Calculated properties

According to DFT (PBE), Ba2F2IBr (space group P21/m) (2 + 2 superlattice) has a static k value of 11. At the DFT (PBEsol) level, GaBP₂O₈ (space group #81) (superlattice, 1/1 stacking) shows a static k value of 5.